binary-encounter-Bethe (BEB) theory on G0W0 levels//ωB97X-D3(BJ) run on gaseous ZrCl2(NH2), name: amidodichlorozirconium (remark: not checked against measurements) finished: total electron-impact ionization cross section at 8 eV = 0.0976 Å², total electron-impact ionization cross section at 10 eV = 0.393 Å², total electron-impact ionization cross section at 12 eV = 0.818 Å², total electron-impact ionization cross section at 15 eV = 3.06 Å², total electron-impact ionization cross section at 20 eV = 6.58 Å², total electron-impact ionization cross section at 30 eV = 10.9 Å²
HSE06 on r²SCAN geometries run on InSb (F-43m) with Mg on 3.12% of the In sites (4.5×10²⁰ cm⁻³), periodic array of neutral dopants, at the undoped r2SCAN+rVV10 lattice, no spin-orbit coupling (remark: this method missed its lab check) finished: doping-induced increase in optical bandgap = 0.444 eV, hole conductivity effective mass = 0.377 mₑ, unscreened plasma energy ħω_p = 1.28 eV
r2SCAN run on InGaZnO4 (R3m) with Sn on 25% of the Zn sites (3.1×10²¹ cm⁻³), crystal with Ga and Zn in separate layers, periodic array of neutral dopants, at the undoped r2SCAN lattice, site symmetry m (remark: not checked against measurements; the host is distorted throughout the cell; another form is close in energy, and other methods may prefer it) finished: c-axis lattice strain upon cell relaxation = 2.163 %, relative linear expansion perpendicular to c expected on cell optimization = 0.544 %, ratio of linear lattice strain to dopant concentration, ε/N = 3.53 Å³, calculated strain-only band gap change ΔE_g on doping = -0.153 eV
r2SCAN run on amorphous indium gallium zinc oxide with an atomic ratio of In:Ga:Zn = 2:1:3, In atom (bonded to 5 O; to 6 O without the defect; 2.34 Å from the defect) at an O vacancy (charge 0; the missing O was bonded to 2 In, 1 Ga and 1 Zn; nearest metals In at 2.3 Å, In at 2.4 Å, Zn at 2.5 Å, Ga at 3.0 Å and Zn at 3.2 Å) (remark: not checked against measurements; a learned potential made the glass; with the core hole its sign may differ) finished: initial-state ΔBE(In 1s) vs. the In mean in the defect-free film = 0.17 eV, In 1s binding energy shift in the initial-state approximation, relative to the same atom without the defect = 0.22 eV
r²SCAN ΔSCF on r²SCAN+rVV10 geometries run on clean C54-TiSi2(001), surface Ti atom (bonded to 5 Si, and to 2 C of the adsorbate; level with the adsorbate-free surface's top heavy atom) beside intact adsorbed Mo(CO)6, coverage 0.64 × 10¹⁴ cm⁻² (remark: its lab check passed, but had no case like this; the thin slab distorts; the surface is metastable, as it has a lower form; at best metastable, as a reacted form is lower) finished: Ti 2p3/2 core-level shift with respect to the substrate line = 0.71 eV, initial-state Ti 2p3/2 chemical shift referenced to the substrate signal = 0.86 eV, ΔBE_final(Ti 2p3/2) vs. substrate peak = -0.15 eV
r2SCAN run on V_Si plus added H close to the interface between Si3N4 and Si(001), distance from interface 1 into the Si: 3.8 Å (remark: one site in one model; the defect moves or rebonds away from this site; includes a wider rearrangement of the stack; the carrier is trapped on other atoms nearby; not checked against measurements) finished: detachment energy of hydrogen as a free atom, with the charge state staying at 0 = 2.61 eV
binary-encounter-Bethe (BEB) theory on G0W0 levels//ωB97X-D3(BJ) run on gaseous TaH2Cl2, name: dichlorodihydridotantalum (remark: not checked against measurements) finished: total electron-impact ionization cross section at 50 eV = 12.3 Å², total electron-impact ionization cross section at 70 eV = 12.6 Å², total electron-impact ionization cross section at 100 eV = 12.0 Å², total electron-impact ionization cross section at 200 eV = 9.24 Å², total electron-impact ionization cross section at 500 eV = 5.29 Å², total electron-impact ionization cross section at 1000 eV = 3.18 Å²
r2SCAN run on am-In2O3, In atom (bonded to 5 O at 2.07 to 2.20 Å), defect-free, melt-quenched sample 5 (remark: such values missed their lab check, which had only other elements; a learned potential made the glass) finished: ¹¹⁵In nuclear quadrupole coupling constant (C_Q) = 183 MHz, asymmetry η_Q of the quadrupole coupling tensor = 0.30
transition-state theory with Eckart tunneling on PW6B95-D3(BJ)//ωB97X-D3(BJ) run on gas-phase addition Mo((CH3)3CN)2Cl2 + H2O → Mo((CH3)3CNH)((CH3)3CN)(OH)Cl2 (remark: not checked against measurements; may be far slower at low pressure) finished: log10 k_HPL at 100 °C (k in cm³/molecule/s) = -21.0, log10 k_HPL at 200 °C (k in cm³/molecule/s) = -19.7, log10 k_HPL at 300 °C (k in cm³/molecule/s) = -18.7, log10 k_HPL at 400 °C (k in cm³/molecule/s) = -18.0
r²SCAN on HSE06 geometries run on α-quartz SiO2 (space group P3221, no. 154), P-for-Si substitution complexed with a Hf-for-Si substitution (P_Si–Hf_Si), charge 0, spin 1/2, about C1 symmetry, nucleus: Hf with 5 O at 1.91 to 2.82 Å, part of the defect, 3.17 Å from the atom with the most spin (remark: this charge is never the stable one) finished: ∫(ρ↑ − ρ↓) dV over the atom's Voronoi cell = 0.002 electrons
HSE06-D3(BJ)//r²SCAN+rVV10 run on bulk ScF3 crystal (space group Pm-3m), etch reaction ScF3(s) + DME(g) → ScF3(DME)(g) (DME = 1,2-dimethoxyethane) (remark: only r2SCAN+rVV10 has a lab check's verdict) finished: overall reaction energy per removed atom = 1.86 eV
ωB97X-D3(BJ) run on gas-phase reaction WCl5 + Si(OSiH3)3 → WCl4 + SiCl(OSiH3)3, second reactant: a molecular model of an E′ centre, which is a threefold Si with an unpaired electron; surface modeled: silica finished: q_W (Hirshfeld, product 1) = 0.48 e, length of the new silicon–chlorine bond in the second reaction product = 2.06 Å, MBO(Si–Cl) for the new bond in the second product = 1.12, Si Hirshfeld charge (reaction site, product 2) = 0.57 e
r²SCAN ΔSCF on r²SCAN+rVV10 geometries run on hydroxylated anatase TiO2(001), with 4.7 terminal OH per nm², Si atom (in Cl3Si; bonded to 3 Cl, and to O of the surface) of the adsorbed product of the step O-H* + SiCl4 → O-SiCl3* + HCl, coverage 0.78 per nm² (remark: not checked against measurements; the real surface's full reconstruction is left out; the product may have lower forms) finished: shift in Si 2p3/2 core ionisation energy relative to silicon attached to 4 Cl in SiCl4 gas = -1.45 eV, initial-state part of BE(Si 2p3/2) − BE(2p3/2 of Si bonded to 4 Cl in SiCl4 gas) = -0.42 eV, final-state term of ΔBE(Si 2p3/2) vs. gas-phase SiCl4 (reference Si bonded to 4 Cl) = -1.03 eV
DD-r²SCAN run on cubic ZnS, N-for-S substitution (N_S), net spin moment: 0 μB for charge +1, 1 μB for charge 0 (remark: it has rearranged away from the named sites; one vibration describes it poorly; from an extrapolated curve; such values missed their lab check) finished: Huang-Rhys parameter for charge state +1, from the relaxed geometry of charge state 0 = 21
transition-state theory on HSE06-D3(BJ)//r²SCAN+rVV10 run on H-covered 4H-SiC(11-20), reaction AlCH3(g) + H* → AlH(CH3)* (insertion in a surface bond) at a surface Si atom, 1.07 nm² cell (remark: not checked against measurements) finished: log10 of the number of barrier crossings per second per free site from the gas at 1 Torr and 1100 °C = 0.8, log10 of the number of barrier crossings per second per free site from the gas at 1 Torr and 1350 °C = 1.2, log10 of the number of barrier crossings per second per free site from the gas at 1 Torr and 1600 °C = 1.5, log10 of the rate constant (s⁻¹) for reaction from the adsorbed state at 1100 °C = 7.7, log10 of the rate constant (s⁻¹) for reaction from the adsorbed state at 1350 °C = 8.3, log10 of the rate constant (s⁻¹) for reaction from the adsorbed state at 1600 °C = 8.8
LAK on r²SCAN geometries run on am-Ga2O3, O atom (bonded to 3 Ga; 2.68 Å from the defect) at an O vacancy (charge +2; the missing O was bonded to 3 Ga; nearest metals Ga at 2.1 Å, Ga at 2.2 Å, Ga at 3.0 Å, Ga at 3.1 Å and Ga at 3.3 Å) (remark: such values missed their lab check; a learned potential made the glass) finished: ¹⁷O QCC (C_Q) = 6.07 MHz